{"formula": "tetragonal Cu₄Ag₃", "sg": "I4/mmm, tetragonal", "xc": "r2SCAN", "E_f [eV/atom]": 0.1}
{"formula": "rhombohedral EuPdF₆", "sg": "R3̄, rhombohedral", "xc": "r2SCAN", "E_f [eV/atom]": -2.6}
{"formula": "zircon DyVO₄", "xc": "r2SCAN", "E_f [eV/atom]": -3.3}
{"formula": "AgNiRhF6", "sg": "P42nm", "xc": "r2SCAN+U", "E_f [eV/atom]": -1.8}
{"formula": "rhombohedral ordered SnTe₀.₅Se₀.₅", "sg": "R3m, rhombohedral", "xc": "r2SCAN+rVV10", "E_f [eV/atom]": -0.3}
{"formula": "Li2ScNpO6", "sg": "R3", "xc": "r2SCAN", "E_f [eV/atom]": -2.8}
{"formula": "monoclinic Ti₄Ni₂Pt₃", "sg": "C2/m, monoclinic", "xc": "r2SCAN", "E_f [eV/atom]": -0.7}
{"formula": "orthorhombic La₃RuAu", "sg": "Pnma, orthorhombic", "xc": "r2SCAN", "E_f [eV/atom]": -0.6}
{"formula": "monoclinic CsRbWSe₄", "sg": "P2₁/m, monoclinic", "xc": "r2SCAN+rVV10", "E_f [eV/atom]": -1.0}
{"formula": "LaTiO3Br", "sg": "C2/m", "xc": "r2SCAN", "E_f [eV/atom]": -3.3}
{"formula": "monoclinic C₁₂H₁₄CuO₇P₂", "sg": "C2/c, monoclinic", "xc": "r2SCAN+rVV10", "E_f [eV/atom]": -0.6}
{"formula": "monoclinic K₂NaUTe₄", "sg": "P2/m, monoclinic", "xc": "r2SCAN+rVV10", "E_f [eV/atom]": -1.1}